Simulation summary

Task: estimate the SevenNet-0 (machine-learned potential) result for Pd2AgZn6 [P-62m].
Answer: elastic stiffness c44 5.12 GPa, ν (Hill average) 0.460, longitudinal wave velocity of the polycrystalline aggregate 3.438 km s⁻¹, polycrystalline transverse sound velocity 0.936 km s⁻¹ and Θ_D (elastic) 127.8 K

Q: What does PET-OMat-S (machine-learned potential) give for Zn₂PdCo [P4/mmm]?
A: The elastic stiffness c44 is 90.90 GPa, the ν (Hill average) is 0.324, the longitudinal wave velocity of the polycrystalline aggregate is 4.892 km s⁻¹, the polycrystalline transverse sound velocity is 2.496 km s⁻¹ and the Θ_D (elastic) is 352.8 K.

Q: What does PET-OMat-S+D3(BJ) (machine-learned potential) give for AuAgCs₂Cl₂Br₄ [I4/mmm]?
A: The elastic stiffness c44 is 2.78 GPa, the ν (Hill average) is 0.345, the longitudinal wave velocity of the polycrystalline aggregate is 2.199 km s⁻¹, the polycrystalline transverse sound velocity is 1.070 km s⁻¹ and the Θ_D (elastic) is 112.1 K.

Task: estimate the HISS result for Pt₂CoCr [P4/mmm] (remark: doubtful).
Answer: elastic stiffness c44 95.83 GPa, ν (Hill average) 0.271, longitudinal wave velocity of the polycrystalline aggregate 4.406 km s⁻¹, polycrystalline transverse sound velocity 2.470 km s⁻¹ and Θ_D (elastic) 335.5 K

Q: What does PET-OMat-S (machine-learned potential) give for Mg4LaIr2 [P42/mnm]?
A: The elastic stiffness c44 is 39.01 GPa, the ν (Hill average) is 0.328, the longitudinal wave velocity of the polycrystalline aggregate is 3.973 km s⁻¹, the polycrystalline transverse sound velocity is 2.012 km s⁻¹ and the Θ_D (elastic) is 244.6 K.

Task: estimate the EAM (force field) result for Ag₆Au₈Pt [R3̄].
Answer: elastic stiffness c44 17.60 GPa, ν (Hill average) 0.426, longitudinal wave velocity of the polycrystalline aggregate 3.212 km s⁻¹, polycrystalline transverse sound velocity 1.155 km s⁻¹ and Θ_D (elastic) 151.6 K

Task: estimate the DFT-PBEsol result for AlInSrS₄ [P4/nbm].
Answer: elastic stiffness c44 14.73 GPa, ν (Hill average) 0.270, longitudinal wave velocity of the polycrystalline aggregate 4.275 km s⁻¹, polycrystalline transverse sound velocity 2.400 km s⁻¹ and Θ_D (elastic) 273.4 K

Task: estimate the PET-MAD-S 1.6 (machine-learned potential) result for Sc3Zn2Ga [P-3m1].
Answer: elastic stiffness c44 35.50 GPa, ν (Hill average) 0.262, longitudinal wave velocity of the polycrystalline aggregate 5.099 km s⁻¹, polycrystalline transverse sound velocity 2.895 km s⁻¹ and Θ_D (elastic) 362.0 K